DFT results

Crystal	Space group	Case	Theory	Density of states N(E) averaged over approximately EF ± 0.2 eV [states/eV per atom]
(11-20) rhombohedral Ti2CSb surface	R-3m, No. 166	thickness t = 6.4 Å	PBEsol	0.672